DFT results

wurtzite-phase Al0.67Sc0.33N (0001) layer between two grounded Ru (0001) contacts, 8 cation planes thick, ordered alloy with zigzag chains of the rarer cation, hcp Ru strained to fit the film, abrupt single-domain model, with 1/3 N removed for each outermost cation at its top interface, polarized toward the top interface by r2SCAN+rVV10 (remark: not checked against measurements; includes any change in the interface's reconstruction) => energy change from the stoichiometric interface (relative to N2 at 0 K, uncorrected) 2.97 eV per N removed